Simulation summary

Task: estimate the MACE-MPA-0 (machine-learned potential) result for Ge6O (P-31m, no. 162) (remark: doubtful: it includes the strain energy of another functional's geometry).
Answer: ΔEf 0.14 eV/atom